a-InGaZnO4 (low density, 5.24 g/cc), O atom (bonded to 2 Ga and 1 Zn; 3.42 Å from the defect) at an O vacancy (charge 0; the missing O was bonded to 2 Ga and 1 Zn; nearest metals Ga at 1.7 Å, Ga at 1.8 Å, Zn at 1.9 Å, Zn at 2.9 Å and Zn at 3.6 Å)
functional: HSE06 on r²SCAN geometries
remark: such values missed their lab check; a learned potential made the glass
¹⁷O quadrupole coupling C_Q (eQV_zz/h): -4.05 MHz